At the SCAN+rVV10 level, a cobalt-on-tin substitution (Co_Sn) in rock-salt tin(II) selenide (1/16 substitution) (remark: doubtful: it includes the strain energy of another functional's geometry) shows an energy of substitution of 0.70 eV.

According to r2SCAN+SOC, an orthorhombic YZr5Zn6(001) slab (space group Immm) (21.2 Å thick film) has a density of electronic states g(E) within roughly 0.2 eV on either side of the Fermi level of 0.666 states/eV per atom.

At the DFT-HSE06 level, monoclinic CuCd2GaS4 (space group Cm) shows an average volume per atom of 22.3 Å3/atom.

According to DFT-r2SCAN, a neutral H interstitial in Y2SnC (space group R-3m) (28-atom cell) has a density of electronic states g(E) within roughly 0.4 eV on either side of the Fermi level of 0.293 states/eV per atom.